Computed values

monoclinic FeNpO4 [No. 14]
functional: r2SCAN+U
unsigned on-site spin magnetic moment (Fe, w/ SOC): 3.47 μ_B
unsigned on-site spin magnetic moment (Np, w/ SOC): 0.97 μ_B